Task: estimate the GGA-PBEsol result for Sn5C4O [Immm].
Answer: theoretical energy band gap 0.00 eV